HSE06 on r2SCAN geometries predicts that an O atom (bonded to 2 Ga and 1 Zn at 1.80 to 2.07 Å) in amorphous ternary oxide containing gallium and zinc in a mole ratio of 2 to 1 (defect-free, quenched sample 4) (remark: such values missed their lab check; a learned potential made the glass) has a quadrupole coupling C_Q of ¹⁷O of 4.40 MHz.
HSE06 on r2SCAN geometries predicts that an O atom (bonded to 2 In and 1 Zn; 3.51 Å from the defect) at an O vacancy (charge +2; the missing O was bonded to 2 Ga and 2 Zn; nearest metals Ga at 2.1 Å, Zn at 2.2 Å, Zn at 2.3 Å, Ga at 2.4 Å and In at 3.4 Å) in amorphous phase of InGaZnO4 (3 K/ps quench) (remark: such values missed their lab check; a learned potential made the glass) has a quadrupole coupling C_Q of ¹⁷O of 5.60 MHz.
LAK on r2SCAN geometries gives an O atom (bonded to 2 In and 1 Ga; 3.08 Å from the defect) at interstitial H (charge -1; as H on metal; nearest metals In at 1.8 Å, Ga at 1.9 Å, Ga at 2.7 Å, Ga at 3.2 Å and In at 3.2 Å) in amorphous In-Ga-Zn oxide (In:Ga:Zn = 2:1:1) (remark: such values missed their lab check; a learned potential made the glass; the structure isn't a minimum in HSE06; usually not the lowest form at this charge; includes a lasting rearrangement of the glass) a quadrupole coupling C_Q of ¹⁷O of 4.45 MHz.
HSE06 on r2SCAN geometries gives an O atom (bonded to 1 In and 2 Ga; 2.18 Å from the defect) at an O vacancy holding one H (charge +1; as H on metal; the missing O was bonded to 1 In, 1 Ga and 2 Zn; nearest metals Ga at 1.9 Å, Zn at 2.3 Å, In at 2.5 Å, Zn at 2.6 Å and Ga at 3.2 Å) in In-Ga-Zn oxide (amorphous, 3:2:1 metal atomic ratio) (remark: such values missed their lab check; a learned potential made the glass; includes a lasting rearrangement of the glass) a quadrupole coupling C_Q of ¹⁷O of -5.93 MHz.
HSE06 on r2SCAN geometries predicts that an O atom (bonded to 2 In and 1 Ga; 3.00 Å from the defect) at interstitial H (charge -1; as H on metal; nearest metals In at 1.8 Å, In at 2.0 Å, Ga at 2.7 Å, In at 3.5 Å and In at 3.6 Å) in amorphous ternary oxide containing indium and gallium in a mole ratio of 2 to 1 (remark: such values missed their lab check; a learned potential made the glass; usually not the lowest form at this charge; includes a lasting rearrangement of the glass) has a quadrupole coupling C_Q of ¹⁷O of 5.01 MHz.
r²SCAN predicts that an O atom (bonded to 2 Ga and 1 Zn; 2.69 Å from the defect) at an O vacancy holding one H (charge +1; as H on metal; the missing O was bonded to 1 In and 2 Ga; nearest metals Ga at 1.6 Å, Ga at 2.8 Å, In at 2.8 Å, In at 2.9 Å and Zn at 3.2 Å) in In-Ga-Zn oxide (amorphous, 1:2:1 metal atomic ratio) (remark: such values missed their lab check; a learned potential made the glass) has a quadrupole coupling C_Q of ¹⁷O of 5.35 MHz and a field-gradient asymmetry η of 0.56.
HSE06 on r2SCAN geometries gives an O atom (bonded to 4 Zn; 3.20 Å from the defect) at an O vacancy holding one H (charge +1; as H on metal; the missing O was bonded to 4 Zn; nearest metals Zn at 1.8 Å, Zn at 1.9 Å, Zn at 2.6 Å, Zn at 2.7 Å and Zn at 3.1 Å) in amorphous ternary oxide containing gallium and zinc in a mole ratio of 1 to 5 (remark: such values missed their lab check; a learned potential made the glass) a quadrupole coupling C_Q of ¹⁷O of 2.60 MHz.
HSE06 on r2SCAN geometries gives an O atom (bonded to 4 In at 2.09 to 2.33 Å) in amorphous ternary oxide containing indium and gallium in a mole ratio of 3 to 1 (defect-free, quenched sample 7) (remark: such values missed their lab check; a learned potential made the glass) a quadrupole coupling C_Q of ¹⁷O of -2.45 MHz.
r²SCAN gives an O atom (bonded to 2 In and 2 Ga; 2.30 Å from the defect) at an O vacancy holding one H (charge +1; as H on metal; the missing O was bonded to 1 In and 3 Ga; nearest metals Ga at 1.9 Å, Ga at 1.9 Å, Ga at 2.2 Å, In at 2.3 Å and Ga at 3.4 Å) in amorphous ternary oxide containing indium and gallium in a mole ratio of 1 to 2 (remark: such values missed their lab check; a learned potential made the glass) a quadrupole coupling C_Q of ¹⁷O of -2.60 MHz and a field-gradient asymmetry η of 0.77.
LAK on r2SCAN geometries predicts that an O atom (neighbours Zn at 1.91 Å (which has 3 O), Zn at 1.98 Å (4 O), Zn at 2.10 Å (4 O), In at 2.36 Å (5 O); 2.61 Å from the defect) at an O vacancy (charge 0; the missing O was bonded to 2 In and 2 Zn; nearest metals Zn at 1.8 Å, In at 2.2 Å, In at 2.2 Å, Zn at 2.4 Å and Zn at 3.1 Å) in amorphous In-Zn oxide (In:Zn = 1:3) (remark: such values missed their lab check; a learned potential made the glass; it may ionize in a larger cell) has a quadrupole coupling C_Q of ¹⁷O of -2.04 MHz and a field-gradient asymmetry η of 0.45.
r²SCAN predicts that an O atom (bonded to 2 In, 1 Ga and 1 Zn; 3.42 Å from the defect) at an O vacancy with one H 3.9 Å away (charge +1; as H on metal; the missing O was bonded to 1 In and 3 Zn; the metals nearest to the vacant site are Zn at 2.0 Å, Zn at 2.1 Å, Zn at 2.4 Å, In at 2.5 Å and In at 3.0 Å) in amorphous In-Ga-Zn oxide (In:Ga:Zn = 3:1:1) (remark: such values missed their lab check; a learned potential made the glass) has a quadrupole coupling C_Q of ¹⁷O of 2.44 MHz and a field-gradient asymmetry η of 0.19.
r²SCAN gives an O atom (bonded to 3 In and 1 Zn at 2.13 to 2.30 Å) in amorphous ternary oxide containing indium and zinc in a mole ratio of 2 to 1 (defect-free, quenched sample 3) (remark: such values missed their lab check; a learned potential made the glass) a quadrupole coupling C_Q of ¹⁷O of 2.62 MHz and a field-gradient asymmetry η of 0.56.
r²SCAN predicts that an O atom (bonded to 2 Ga and 1 Zn; 3.98 Å from the defect) at an O vacancy holding two H (charge +2; as one H on metal and a hydroxyl; the missing O was bonded to 1 Ga and 3 Zn; nearest metals Zn at 1.8 Å, Zn at 1.9 Å, Ga at 2.2 Å, Zn at 2.9 Å and Ga at 3.3 Å) in amorphous In-Ga-Zn oxide (In:Ga:Zn = 1:3:2) (remark: such values missed their lab check; a learned potential made the glass) has a quadrupole coupling C_Q of ¹⁷O of 5.47 MHz and a field-gradient asymmetry η of 0.28.
HSE06 on r2SCAN geometries gives an O atom (bonded to 3 Ga; 2.75 Å from the defect) at an O vacancy holding two H (charge +2; as one H on metal and a hydroxyl; the missing O was bonded to 3 Ga; nearest metals Ga at 1.8 Å, Ga at 2.0 Å, Ga at 2.2 Å, Ga at 3.1 Å and Zn at 3.6 Å) in amorphous ternary oxide containing gallium and zinc in a mole ratio of 5 to 1 (remark: such values missed their lab check; a learned potential made the glass) a quadrupole coupling C_Q of ¹⁷O of 5.54 MHz.
LAK on r2SCAN geometries gives an O atom (bonded to 1 In and 2 Ga; to 2 In and 1 Ga without the defect; 2.58 Å from the defect) at an O vacancy holding two H (charge 0; as two H on metals; the missing O was bonded to 3 Ga; nearest metals Ga at 2.1 Å, Ga at 2.3 Å, Ga at 2.9 Å, Zn at 3.0 Å and Ga at 3.2 Å) in amorphous In-Ga-Zn oxide (In:Ga:Zn = 1:4:1) (remark: such values missed their lab check; a learned potential made the glass; includes a lasting rearrangement of the glass) a quadrupole coupling C_Q of ¹⁷O of 3.05 MHz.
HSE06 on r2SCAN geometries gives an O atom (bonded to 4 Zn; 2.93 Å from the defect) at an O vacancy with one H 2.3 Å away (charge -1; as H on metal; the missing O was bonded to 1 In and 4 Zn; the metals nearest to the vacant site are Zn at 1.5 Å, Zn at 1.7 Å, Zn at 2.0 Å, Zn at 2.4 Å and In at 2.4 Å) in amorphous In-Zn oxide (In:Zn = 1:5) (remark: such values missed their lab check; a learned potential made the glass; it may ionize in a larger cell; metals trap two of the electrons, and in HSE06 such forms are almost never as stable as charge +1; the sign means little, as η is near 1) a quadrupole coupling C_Q of ¹⁷O of -3.00 MHz.